Calculated properties

At the r2SCAN+rVV10 level, the reaction O-GaCl2* + H2O → O-GaCl(OH)* + HCl (co-reactant's ligand exchange; following O-H* + GaCl3 → O-GaCl2* + HCl; the grafted Ga is bonded to one O and one OH of the surface) on amorphous InGaZnO4 with a surface OH density of 6.9 nm⁻² (slab area 1.16 nm² per cell) (remark: one patch of a glass that a learned potential made) shows a d_Ga–O (newly formed bond, final state) of 1.78 Å.